Simulation summary

formula, symmetry, theory, remark, result, expt.
Mg5Au4Al4, I4/m, DFT-r2SCAN, -, "ε″ (interband, 3 eV) 8.3; ε″ (interband, 5 eV) 2.1", -
Cs2PbNpS4, P2/m, r2SCAN+rVV10, -, calculated smallest direct gap 1.07 eV; calculated electronic band gap Eg with SOC included 0.95 eV, -
SrSnN2, I-42d, DFT-r2SCAN, -, first-neighbor distance r(Sn–N) 2.08 Å; first-neighbor distance r(Sr–N) 2.58 Å, -
CoCO3, Pnma, r2SCAN+U, -, ΔE_hull 34 meV atom⁻¹; density ρ 4.08 g/cc, "CoCO3 (cobalticalcite, R-3c): density 4.215 g/cm³ (299 K, X-ray cell volume)"
ordered Hf0.5Ti0.5B2, Immm, DFT-r2SCAN, -, mean interband ε″ (800–2500 nm) 33, -
Y3Ni2Ge4, C2/m, DFT-r2SCAN, "metallic, and in good metals electrons carry most of the heat", bulk-to-shear modulus ratio 1.76; longitudinal elastic wave velocity (vl) 5.21 km/s; transverse speed of sound 2.96 km/s; mean sound speed 3.29 km/s; ΘD 365 K; minimum lattice thermal conductivity κ_min 0.86 W m-1 K-1, -
BaSr7Ti8O24, Pm-3m, DFT-HSE06, -, calculated band gap Eg 3.32 eV, -
KNa2In3Cl6, C2/m, DFT-HSE06, -, calculated band gap Eg 3.39 eV, -